DFT results

a-SiO2 (4.1 OH/nm²), reaction BuPO3H2 → O2P(OH)Bu* + H* (by O-H scission, opening one of the surface's Si-O bonds; BuPO3H2 = butylphosphonic acid), at a gas pressure of 10 Pa, in a 1.45 nm² simulation cell; transition-state theory on optB88-vdW//r²SCAN+rVV10 (remark: r2SCAN+rVV10 missed its lab check on sticking probabilities; an unconfirmed saddle; one patch of a glass that a learned potential made; the product can fall back, so it assumes a further step that takes 1 s; the slab has a lower form; with estimated vibrations); log10 of the net turnover frequency in s⁻¹ at 150 °C, neglecting competing reactions -3.2; log10 of the net turnover frequency in s⁻¹ at 250 °C, neglecting competing reactions -3.3; log10 of the net turnover frequency in s⁻¹ at 350 °C, neglecting competing reactions -5.4; log10 of the net turnover frequency in s⁻¹ at 450 °C, neglecting competing reactions -7.0